| Compound | Functional | E − E_initial [eV] |
|---|---|---|
| Si: silicon with 1 O and 2 H added, and 1 Si removed, structure 83e84c | PBEsol | 0.50 |